HSE06 + spin-orbit coupling run on Bi₂SiO₅ (space group Cmc2₁), conduction-band electrons finished: thermoelectric power (TEP) at 600 K with doping of 1e+18 per cubic centimetre = -566 μV/K, thermoelectric power (TEP) at 600 K with doping of 1e+19 per cubic centimetre = -368 μV/K, thermoelectric power (TEP) at 600 K with doping of 1e+20 per cubic centimetre = -178 μV/K, thermoelectric power (TEP) at 600 K with doping of 1e+21 per cubic centimetre = -34 μV/K
HSE06 + spin-orbit coupling run on Nb2SbO7F (space group Cmmm), holes finished: thermoelectric power (TEP) at 600 K with doping of 1e+18 per cubic centimetre = 757 μV/K, thermoelectric power (TEP) at 600 K with doping of 1e+19 per cubic centimetre = 559 μV/K, thermoelectric power (TEP) at 600 K with doping of 1e+20 per cubic centimetre = 361 μV/K, thermoelectric power (TEP) at 600 K with doping of 1e+21 per cubic centimetre = 168 μV/K